DFT results

3C-SiC (F-43m) by SCAN (remark: doubtful: it includes the strain energy of another functional's geometry) → relative total energy (R3m phase taken as zero) 1.27 meV atom⁻¹